Computed values

formula & system & theory & remark & result \\
\hline
loss of one H atom from adsorbed CHC(O)CHC(O)O to the Rh(100) surface, leaving CC(O)CHC(O)O* and H* & - & rev-vdW-DF2 & - & C-H distance in the transition state (breaking bond) 1.53 Å; magnitude of the transition state's imaginary frequency (rigid slab) 730 cm-1; net Bader charge on the adsorbate in the transition state -1.29 e; zero-point correction to the forward barrier -0.14 eV \\
OH-terminated 4H-SiC(0001), one OH per outermost Si atom & ordered monolayer of the aminosilane C10H16F9NSi (O-H* + R-SiMe2(NMe2) → O-SiMe2R* + HNMe2, R = 1H,1H,2H,2H-perfluorohexyl), 2.04 molecules per nm², 1 per cell & rev-vdW-DF2 & this kind of calculation missed its lab check; on the hexagonally stacked one of this polytype's two terraces; such tilts were far too large & tilt of the tails from the surface normal 47 degrees \\
amorphous Ga2O3 & O atom (bonded to 3 Ga; 3.56 Å from the defect) at interstitial H (charge +1; as a hydroxyl; nearest metals Ga at 2.5 Å, Ga at 2.5 Å, Ga at 2.6 Å, Ga at 2.8 Å and Ga at 2.8 Å) & r²SCAN & such values missed their lab check; a learned potential made the glass & quadrupole coupling C_Q of ¹⁷O 5.38 MHz; field-gradient asymmetry η 0.56 \\
monoclinic (P21/c) ZrO2 with Al on 12.5% of the cation sites and compensating vacancies on 3.12% of the O sites, with the dopants filling adjacent cation planes in turn, normal to the polar phase's c axis & stress-free, Zr28Al4O62 cell & DFT-LDA & not checked against measurements & mean optical permittivity 4.99 \\
interstitial H near the a-HfO2/a-SiO2 interface & 4.0 Å into the amorphous HfO2 from interface 1, bonded to 1 O at charge +2, bonded to 3 Hf at charge -1 & HSE & one site in one model; the H stays a proton, with its electrons on the stack's own atoms; not converged with the cell's size; this method missed its lab check & effective correlation energy U (charge +1) 5.40 eV \\
W self-adatom on W(110) with 25 at.% Ag in the outermost layer & - & r²SCAN+rVV10 & this method missed its lab check on metal adatoms; the added element's arrangement is assumed & adsorption energy from the free atom (negative if bound) -6.932 eV \\
amorphous phase of In-Ga-Zn-O with 5:1:3 cation stoichiometry & 8 Ga atoms, defect-free, quenched sample 5 & r²SCAN with semicore states & such values missed their lab check; a learned potential made the glass & mean size of the quadrupole coupling C_Q of ⁷¹Ga (over all) 12.4 MHz; mean size of the quadrupole coupling C_Q of ⁷¹Ga (over the 7 bonded to 4 O) 12.5 MHz \\
intermediate of the gas-phase reaction Ru(C2H5)Cp(CO)2 + Si(O)(OSiH3)2 → Ru(OSi(OSiH3)2(CH2CH3))Cp(CO)2 & singlet, in which the incoming O or N is bound to a CO's carbon; second reactant: a molecular model of a silanone, which is an Si=O; surface modeled: silica & PBE0-D3(BJ)//ωB97X-D3(BJ) & not checked against measurements & enthalpy at 298 K relative to the separated reactants -134.6 kJ/mol \\